Calculated properties

crystal & symmetry & theory & result \\
\hline
K₃IBrCl & P2₁/m & r2SCAN+rVV10 shifted to the HSE06 gap & refractive index in the long-wavelength limit 1.63; high-frequency relative permittivity 2.67; refractive index at a wavelength of 589 nm 1.66; birefringence Δn at long wavelengths 0.002; Δn at 589 nm 0.002; V-number 34 \\
MgCaSe₂ & Cmcm & r2SCAN+rVV10 shifted to the HSE06 gap & refractive index in the long-wavelength limit 2.28; high-frequency relative permittivity 5.18; refractive index at a wavelength of 589 nm 2.40; birefringence Δn at long wavelengths 0.078; Δn at 589 nm 0.100; V-number 14 \\
BaCaBe2(BO3)2F2 & P-3c1 & r2SCAN shifted to the HSE06 gap & refractive index in the long-wavelength limit 1.64; high-frequency relative permittivity 2.67; refractive index at a wavelength of 589 nm 1.65; birefringence Δn at long wavelengths 0.032; Δn at 589 nm 0.033; V-number 79 \\
Cs2TlAs & Amm2 & r2SCAN+rVV10 shifted to the HSE06 gap & refractive index in the long-wavelength limit 3.00; high-frequency relative permittivity 9.01; refractive index at a wavelength of 589 nm 2.93; birefringence Δn at long wavelengths 0.929; Δn at 589 nm 0.887; direct optical absorption onset E_onset at 1 μm⁻¹ 0.70 eV \\